Computed values

beta-silicon nitride, O substitutional on N (O_{N}) (site 1 of 2), sublattice concentration 1/16 | GGA-PBE | substitution energy: 0.97 eV